| crystal | symmetry | case | method | result |
|---|---|---|---|---|
| NiCoSi2 | Pmc21 | - | PBEsol | average DOS within approximately ±0.2 eV of the Fermi level 0.343 states/eV per atom |
| InGa3Al2N6 | Pm | - | SevenNet-l3i5 (machine-learned potential) | heat of formation -0.67 eV/atom |
| L1₂-ordered Pt3Ag | - | [001] axis strained by -4.5%, remaining dimensions unchanged | EAM (force field) | E_strain 34.04 meV/atom; stress along the uniaxial loading direction (positive for tension) -16.61 GPa |
| Ti2SeS | Pmm2 | +3.6% (010) biaxial strain, out-of-plane dimension fixed | GFN1-xTB (tight binding) | average DOS within approximately ±0.2 eV of the Fermi level 3.559 states/eV per atom; avg. Fermi velocity v_F 0.343 10⁵ m/s; E_strain 30.30 meV/atom; ⟨σ_∥⟩ (tension positive) 6.355 GPa |